Simulation summary

SnPb5S2Se4 [C2/m] / r2SCAN meta-GGA / cell volume per atom: 28.1 Å3/atom
anatase-type ZrO2 [I41/amd] / r2SCAN+SOC (remark: doubtful) / hole effective mass m_h* harmonically averaged over directions: 1.197 m_e
B2 WMo [No. 221] / DFT-LDA / DOS within ~0.2 eV of E_F: 0.521 states/eV per atom / average electron speed at the Fermi level: 6.566 10⁵ m/s
Sr2LuInTe4 [P2/m] / HSE06 hybrid DFT / calculated E_g (direct): 1.021 eV
Fe3Si4 [No. 12], ferromagnetic / r2SCAN meta-GGA / DOS within ~0.4 eV of E_F: 0.475 states/eV per atom / electron spin polarization in an energy window around E_F: -23.16 % / maximum site-projected spin moment: 1.915 μB
Sr3NiN2O [P4/mmm] / r2SCAN meta-GGA (remark: not the ground state) / cell volume per atom: 18.0 Å3/atom
In2AlP2As [No. 156] / GFN1-xTB (tight binding) / frequency of the lowest Γ-point optical mode (negative values denote imaginary frequencies): 19.45 cm⁻¹
RbCrS2O8 [P-3], +1.2% shear strain between [0001] and [1-100] / HSE06 hybrid DFT (remark: doubtful) / effective mass of electrons: 7.80 m_e